{"compound": "ZrO2 in the tetragonal P42/nmc structure with Y replacing 6.25% of the cations, charge-balanced by vacancies on 1.56% of the O sites", "system": "+2% biaxial strain relative to the polar phase's (001) plane, lowest-energy orientation for this phase, one Zr30Y2O63 SQS cell", "method": "LDA", "remark": "the same calculation in r2SCAN+rVV10 missed its lab check; the tetragonal cell is distorted, and is tetragonal only on average", "mean strain-clamped static permittivity, electronic plus ionic": 40.4, "out-of-plane static dielectric constant (constant strain, c axis in plane)": 36.5, "smallest principal component of the clamped static dielectric tensor": 19.5, "intermediate principal static dielectric constant (strain-clamped)": 31.8, "largest principal static εr at constant strain": 69.8}